Compound; Space group; Functional; Remark; Result; observed
CsYZnTe3; Cmcm; HSE06 hybrid DFT; -; "computed min. direct gap 2.20 eV; density 4.99 g/cc; energy above the convex hull of competing phases -21 meV/atom"; density = 5.229 g/cm³ (orthorhombic, 153 K, X-ray density)
PdIBr; I4_1; r2SCAN+rVV10; -; "hole effective mass in the heaviest direction 5.98 m_0; DOS effective mass m_d* for holes 5.97 m_0; splitting between the top two valence bands at the VBM 0.66 eV; closest approach in energy of the top valence band to the next lower band around the VBM 0.27 eV"; -
Pd4PbAs3; Imm2; r2SCAN meta-GGA; -; net spin moment 0.00 Bohr magnetons per atom; -
KBa2SbS4; Cm; r2SCAN+rVV10; -; ΔH_f -1.66 eV/atom; -
KNb3S6; P2_1/m; r2SCAN meta-GGA; -; "site magnetic moment (max.) 0.23 μB; saturation magnetisation μ_0M_s 0.00 T; spin polarization ratio at the Fermi energy (absolute value) 0.0 %; energy gain of the FM state over the most stable alternative spin configuration -8 meV per magnetic atom"; -
SiTe; Fm-3m; r2SCAN+rVV10; -; net spin moment 0.00 Bohr magnetons per atom; -
Li3AsI; P63/mmc; r2SCAN+rVV10, from the optical spectrum; -; Drude plasma frequency 2.78 eV; -
Cs2O2; Immm; HSE06 hybrid DFT; -; computed band gap 3.23 eV; -
TlSr2SbO6; R3; a calculation of effective masses (r2SCAN on HSE06's structure, without spin-orbit coupling); -; "mean hole effective mass m_h* 10.84 m_0; DOS effective mass of electrons m_de 0.42 m_0; lightest principal electron mass 0.39 m_0; maximum directional electron effective mass 0.54 m_0; vertical energy gap from the conduction band edge to the next band up 3.47 eV; DOS effective mass m_d* for holes 27.92 m_0"; -
CaGeTe2; R-3m; HSE06, on the structure from r2SCAN; -; ε_∞ (HSE06) 11.38; -
Li4AgCl5; C2/m; r2SCAN+rVV10; -; "DOS effective mass of electrons m_de 0.58 m_0; lightest principal electron mass 0.57 m_0; maximum directional electron effective mass 0.68 m_0; vertical energy gap from the conduction band edge to the next band up 2.68 eV; DOS effective mass m_d* for holes 8.54 m_0; hole effective mass in the lightest direction 1.56 m_0"; -
MgMnGe; P4/nmm; r2SCAN meta-GGA; -; computed band gap 0.00 eV; -
CsLa2CuSe4; Cmcm; Boltzmann equation in r2SCAN+rVV10; -; lattice thermal conductivity (κ_xx + κ_yy + κ_zz)/3 at 300 K (r2SCAN, BTE) 1.95 W/m·K; -
KLiF2; I-42d; r2SCAN meta-GGA; without LO-TO splitting; top zone-centre optical mode 500 cm^-1; -
Ag2BeGeTe4; I-4; DD-r2SCANH with spin-orbit coupling; -; computed band gap 0.79 eV; -
fluorite-type PtAl2; Fm-3m; r2SCAN meta-GGA; -; net spin moment 0.00 Bohr magnetons per atom; -
LiLaI2; P-3m1; r2SCAN+rVV10, from the Fermi surface; -; average unscreened plasma frequency 2.50 eV; -
PtZnSi; F-43m; r2SCAN meta-GGA; -; "energy width of the hyperbolic regime 0.00 eV; C*_ab 41; lightness L* 93; a* (CIE 1976 L*a*b*) -10; b* (yellowness/blueness) 39; lowest of the three principal plasma energies 8.38 eV"; -
RaVS3; P6_3/mmc; r2SCAN meta-GGA; -; average volume per atom 23.4 Å³/atom; -
Na3PtH4; Pmmm; GGA-PBEsol; -; net spin moment 0.00 Bohr magnetons per atom; -
SbTeCl; Pmn21; r2SCAN+rVV10; -; average volume per atom 32.1 Å³/atom; -
BiMg2GaTe2; P6_3/mmc; HSE06 with spin-orbit coupling; -; "HSE06+SOC band gap 0.00 eV; topological gap (HSE06) 0.00 eV"; -
Li3GaF6; R3; r2SCAN meta-GGA; -; ΔH_f -3.09 eV/atom; -
SrCaPd10H; Cmmm; r2SCAN+rVV10; -; "maximum plasma frequency 4.21 eV; plasma frequency ratio (largest/intermediate) 1.2"; -